Simulation summary

clean TiN(100) surface, surface Ti atom (bonded to 5 N, and to O of the adsorbate; 0.2 Å above the adsorbate-free surface's top heavy atom) beside intact adsorbed HCHO, surface concentration Γ = 0.86 nm⁻² / r2SCAN on r2SCAN+rVV10 geometries / Bader charge of Ti (ground state) 2.01 e / Bader charge of Ti (with the core hole, counting its charge) 1.65 e
clean anatase TiO2(101) surface, surface Ti atom (bonded to 5 O, and to O of the adsorbate; 0.7 Å below the adsorbate-free surface's top heavy atom) beside intact adsorbed hexafluoroacetylacetone (enol), surface concentration Γ = 0.86 nm⁻² / r2SCAN on r2SCAN+rVV10 geometries (remark: at best metastable, as a reacted form is lower) / Bader charge of Ti (ground state) 2.32 e
NbB2 (P6/mmm), Ti migration by the vacancy mechanism, on Nb's site, paired with a vacancy of Nb / r²SCAN / Bader charge of Ti (in the lowest state) 1.52 e / magnetic moment of Ti (in the lowest state) 0 μB / relaxation volume (in the lowest state) -6.5 Å³ / shortest Ti-B distance (in the lowest state) 2.42 Å / shortest Ti-Nb distance (in the lowest state) 3.10 Å
clean m-ZrO2(-111), Ti atom (bonded to 4 Cl, and to O of the surface) of intact adsorbed TiCl4, surface concentration Γ = 0.75 nm⁻² / r2SCAN on r2SCAN+rVV10 geometries (remark: less sure, as electrons probably drifted into a level that the hole pulls down) / Bader charge of Ti (with the core hole, counting its charge) 1.83 e / adsorbate's gain of Bader electrons with the core hole (which overstates the charge transfer) 0.53
purple plague (Fm-3m, No. 225), Ti substitutional on Au / r²SCAN / Bader charge of Ti 0.42 e / magnetic moment of Ti 0 μB / relaxation volume 4.4 Å³ / shortest Ti-Al distance 2.59 Å
Ti3AlC(001)/m-HfO2(001)/Ti3AlC(001) stack, Ti atom (bonded to 1 H at 2.03 Å, 2 C at 2.10 to 2.11 Å and 2 Al at 2.80 to 2.96 Å; bonded to the added H; 4.1 Å into the electrode from the electrode's other outer plane) at interstitial H (4.1 Å into the electrode from the electrode's outer plane) in a stack / r²SCAN (remark: one small model of the interface; the stack's own moments are left out) / Bader charge of Ti (ground state) 1.24 e
clean (111) surface of iridium, Ti atom (in C6H18N3Ti; bonded to 3 N, and to 3 Ir of the surface) of the adsorbed product of the step Ti(NMe2)4 → Ti(NMe2)3* + NMe2*, surface concentration Γ = 0.98 nm⁻² / r2SCAN on r2SCAN+rVV10 geometries (remark: the product may have lower forms) / Bader charge of Ti (ground state) 1.83 e / Bader charge of Ti (with the core hole, counting its charge) 1.47 e / adsorbate's gain of Bader electrons with the core hole (which overstates the charge transfer) 1.14
4H-silicon carbide, Mg substitutional on Si adjacent to a Ti substitutional on Si, 4H polytype, charge -2, on the Si site with 4 C at 1.88 to 1.89 Å, atom: Ti with 4 C at 1.91 to 2.04 Å, part of the defect / r²SCAN / Bader charge of Ti (ground state) 1.74 e
palladium silicide (P-62m, No. 189), Ti diffusing by the vacancy mechanism, substitutional on the Pd site, paired with V_Pd / r²SCAN / Bader charge of Ti (at the transition state) 1.41 e / magnetic moment of Ti (at the transition state) 1.01 μB / relaxation volume (at the transition state) 4.9 Å³ / shortest Ti-Si distance (at the transition state) 2.65 Å / shortest Ti-Pd distance (at the transition state) 2.71 Å
Ti atom dissolved interstitially in amorphous Si3N4, q = +4, ensemble mean over amorphous models, lowest-energy site in each / r²SCAN (remark: a learned potential made the glass; the guest binds to a flaw of the glass in some cells) / Bader charge of Ti 2.12 e / net spin moment 0.0 μB
rhodium aluminide (Pm-3m, No. 221), Ti substitutional on Al / r²SCAN / Bader charge of Ti 1.53 e / magnetic moment of Ti 0 μB / relaxation volume 3.4 Å³ / shortest Ti-Rh distance 2.59 Å / shortest Ti-Al distance 2.99 Å
tantalum nitride (P-62m, No. 189), Ti diffusing by the vacancy mechanism, substitutional on the Ta site, paired with V_Ta / r²SCAN / Bader charge of Ti (in the lowest state) 1.73 e / magnetic moment of Ti (in the lowest state) 0 μB / relaxation volume (in the lowest state) -5.7 Å³ / shortest Ti-N distance (in the lowest state) 2.16 Å